Calculated properties

The reaction Ga(CH3)2* + H* → GaCH3* + CH4(g) (elimination from an adsorbed fragment; the group's CH3 leaves with the other site's H) at neighbouring atoms of two dimers in one row (Ge-Ga(CH3)2 and Ge-H) on otherwise H-covered Si(001)-2×1 (2.36 nm² cell) was studied in r2SCAN+rVV10, where its change in outward dipole moment per cell from the initial surface to the transition state equals 0.18 e Å, its Hirshfeld charge at the TS geometry of the Ge atom taking part in the reaction equals -0.04 e, its Hirshfeld charge at the TS geometry of the H atom taking part in the reaction equals 0.00 e, its Hirshfeld charge at the TS geometry of the Ga atom taking part in the reaction equals 0.33 e, its Hirshfeld charge at the TS geometry of the C atom taking part in the reaction equals -0.17 e and its outward dipole moment change Δμ per cell after the reaction step, relative to the surface before it, excluding any gas-phase product equals -0.04 e Å.

The etch step Cl2(g) → Cl (on a further Ge) + Cl (on the site's own Ge and its neighbour Ge), with the surface's Ge-Ge and Ge-Ge (the named bond) parted (the first reaction of Cl2 near the Ge-Ge chain bond of (*Ge)(*GeH)2GeCl) on Ge(110) with a single hydrogen atom chemisorbed on each first-layer germanium atom (lateral cell size: 1.36 nm²) was studied in r2SCAN+rVV10, where its change in outward dipole moment per cell from the initial surface to the transition state equals -0.64 e Å, its charge q on the reacting Ge at the TS geometry by Hirshfeld partitioning equals 0.15 e and its change in the slab's outward dipole per simulation cell from the unreacted surface to the products before desorption equals -0.25 e Å.

The etch step (*O)2SiF2 + HF(g) → (*O)SiF3 + *OH (HF breaking the Si-O back bond, with a neighbouring group of the surface as the proton's relay; once the site has reacted with 1 HF) on α-quartz SiO2(10-10) with 7.6 × 10¹⁴ vicinal silanols cm⁻² (lateral cell size: 1.31 nm²) was studied in r2SCAN+rVV10, where its change in the slab's outward dipole per simulation cell from the unreacted surface to the products before desorption equals 0.03 e Å.

The reaction O-H* + Zr(MeCp)2Me(OMe) → O-Zr(MeCp)2(OMe)* + CH4 (first ligand exchange) on hydroxylated α-Al2O3(0001) with 15.3 bridging OH per nm² (computational cell spanning 1.37 nm^2) was studied in r2SCAN+rVV10, where its outward dipole moment change Δμ per cell after the reaction step, relative to the surface before it, excluding any gas-phase product equals -0.52 e Å.

Within r2SCAN+rVV10, the reaction N-H* + WF6 → N-WF5* + HF (first ligand exchange) on GaN(10-10) terminated by Ga–NH2 and N–H groups (one per surface Ga and N, respectively) (computational cell spanning 0.99 nm^2) (remark: other bonds change too) is found to have a change in outward dipole moment per cell from the initial surface to the transition state of -1.08 e Å, a top of the slab's occupied states referenced to vacuum after the step once any gaseous product has left of -7.06 eV, an E_LUMO of the reacted slab vs. vacuum (any gas-phase product removed) of -4.47 eV and an outward dipole moment change Δμ per cell after the reaction step, relative to the surface before it, excluding any gas-phase product of -1.08 e Å.

The reaction Si-H* + TaF5 → Si-TaF4* + HF (ligand exchange on a hydrogen-ended surface) on H:Si(100)-2×1 with both atoms of every dimer singly terminated (computational cell spanning 1.18 nm^2) was studied in r2SCAN+rVV10, where its change in outward dipole moment per cell from the initial surface to the transition state equals -0.23 e Å, its Hirshfeld charge at the TS geometry of the Si atom taking part in the reaction equals -0.06 e, its Hirshfeld charge at the TS geometry of the H atom taking part in the reaction equals 0.04 e, its Hirshfeld charge at the TS geometry of the Ta atom taking part in the reaction equals 1.08 e, its Hirshfeld charge at the TS geometry of the F atom taking part in the reaction equals -0.18 e and its outward dipole moment change Δμ per cell after the reaction step, relative to the surface before it, excluding any gas-phase product equals -0.11 e Å.

Within r2SCAN+rVV10, the reaction N-H* + InCp → N-In* + CpH (first ligand exchange) on (0001) surface of β-Si3N4 covered with NH2 (6.0 nm⁻²) and NH (6.0 nm⁻²) (computational cell spanning 1.50 nm^2) is found to have an outward dipole moment change Δμ per cell after the reaction step, relative to the surface before it, excluding any gas-phase product of -0.22 e Å.